DFT results

At the r2SCAN+rVV10 level, a bilayer of α-In2Se3-type Ga2Te3 (fourfold side up) on α-In2Se3-type Ga2Te3 (fourfold side down) sliding from AbBcA BcAaB to AbBcA CaBbC stacking (sites lettered from the bottom, anions in capitals) (remark: not checked against measurements) shows an absolute value of the vacuum potential step across an isolated α-In2Se3-type Ga2Te3 layer held at this lattice of 0.88 V.